DFT results

r2SCAN+rVV10 gives trigonal MnHfI6 [P-31c, trigonal] (temperature: 300) a share of the heat-carrying phonons' scattering that is by four-phonon collisions at 300 K by the Boltzmann equation in r2SCAN of 9.4 % and a free path beyond which half of the heat is carried at 300 K by the Boltzmann equation in r2SCAN of 18.0 nm.